When CoAuCuIn (F-43m) is calculated with PW91, the electronic DOS in a window of about ±0.2 eV centered on the Fermi energy is 0.666 states/eV per atom and the ⟨v_F⟩ is 4.480 10⁵ m/s.
We ran GGA-PBEsol on a neutral vacant Se site (Va_Se) (site 2 of 3) in ordered MgSe0.75Te0.25 (P3m1) (periodic cell with 32 atoms) and found that its average outward displacement of the defect's nearest neighbors is -0.233 angstrom and its maximum atomic displacement in the host lattice is 0.515 angstrom.